compound, case, theory, remark, result
pair of neutral Co atoms in vacuum, "b = 0 trajectory on the lowest electronic state found, as a function of relative translational energy", scalar-relativistic Hartree-Fock, not checked against measurements, minimum internuclear distance at a collision energy of 10 eV 1.540 Å; minimum internuclear distance at a collision energy of 30 eV 1.230 Å; minimum internuclear distance at a collision energy of 100 eV 0.932 Å; minimum internuclear distance at a collision energy of 300 eV 0.715 Å; minimum internuclear distance at a collision energy of 1000 eV 0.520 Å; minimum internuclear distance at a collision energy of 3000 eV 0.3696 Å
gas-phase dissociative electron attachment e⁻ + MoO(NMe2)2 → Mo(NMe2)2⁻ + O, -, r2SCAN-D4//ωB97X-D3(BJ), not checked against measurements, 0 K thermochemical limit for the reaction 6.53 eV